Simulation summary

| Compound | Space group | Theory | K_0 [GPa] |
|---|---|---|---|
| WMoN4 | P-6m2, no. 187 | r2SCAN | 364 |